Calculated properties

At the PET-OMat-S (machine-learned potential) level, ZrVCo (space group #74) shows a Debye temperature derived from elastic moduli of 351.5 K.

According to SevenNet-0 (machine-learned potential), a (100) slab of LaCuAuGe2 (space group #119) (film 6.4 angstroms in thickness) has a surface energy per unit area of 0.8 J m⁻².

At the GAM level, Cd substituting for Ta in C15 TaCr2 (sublattice concentration 1/8) shows a ΔE_sub of 2.4 eV.

According to hybrid DFT (HSE06), S substituting for N in Lu2C3N6 (space group R32) (1 in 24) has a lattice parameter a of 6.293 angstrom, a c lattice constant of 14.92 angstrom, a mean distance between the dopant and the closest atom of 1.733 angstrom and a change in average atomic volume of 0.662 %.

At the DFT (r2SCAN) level, Hf substituting for Ti in TiIr2Ga (space group P4/mmm) (1 in 8) shows a density of states N(E) averaged over approximately EF ± 0.4 eV of 0.413 states/eV per atom.

At the DFT (r2SCAN) level, Cs2Cu6S2TeSe (space group #8) shows a mass density of 4.292 g/cm3, an average nearest-neighbor distance of 2.421 angstrom, a lattice parameter a of 17.17 angstrom, a lattice parameter b of 5.322 angstrom, a c lattice constant of 9.204 angstrom and an angle between the a and c axes of the conventional cell of 122.4 °.

According to DFT (r2SCAN), Cd substituting for In in LaPtPdIn (space group #160) (sublattice concentration 1/8) has a ΔE_sub of 0.4 eV.

At the DFT (PBEsol) level, Ir substituting for Pt in LaPtAl (space group #62) (sublattice concentration 1/8) shows a density of states N(E) averaged over approximately EF ± 0.4 eV of 0.525 states/eV per atom.

At the DFT (r2SCAN) level, Sc substituting for Zr in Hf2ZrC2 (space group R-3m) (1 in 7) shows a lattice parameter a of 3.307 angstrom, a c lattice constant of 24.08 angstrom, an average of the 6 shortest interatomic distances from the doping site of 2.395 angstrom and a change in average atomic volume of 0.076 %.

At the vdW-DF-cx level, a (11-20) slab of GaAl4AsSb4 (space group #160) (film 4.3 angstroms in thickness) (remark: doubtful: it includes the strain energy of another functional's geometry) shows a surface energy per unit area of 0.6 J m⁻².

According to DFT (PBEsol), a (101) slab of Nb3Si2 (space group #127) (film 9.3 angstroms in thickness) has a surface energy per unit area of 2.7 J m⁻².

According to HISS+SOC, Mo2Pt4Ni3 (space group #12) has a density of states N(E) averaged over approximately EF ± 0.4 eV of 0.376 states/eV per atom.